When CaGeTe2 (R-3m) is calculated with r²SCAN+rVV10, Reuss's bound at 300 K, the Reuss bulk modulus at 300 K by r2SCAN with dispersion forces is 43.3 GPa.
When cubic Bi3 Sc4 (I-43d) is calculated with r²SCAN+rVV10, Reuss's bound at 300 K, the Reuss bulk modulus at 300 K by r2SCAN with dispersion forces is 65.2 GPa.
We ran r²SCAN+rVV10, Reuss's bound at 300 K on rhombohedral F6 Ga1 V1 (R-3) and found that its Reuss bulk modulus at 300 K by r2SCAN with dispersion forces is 32.9 GPa.
We ran r²SCAN+rVV10, Reuss's bound at 300 K on tetragonal Ag1 As2 In3 S2 (P-4m2) and found that its Reuss bulk modulus at 300 K by r2SCAN with dispersion forces is 59.5 GPa.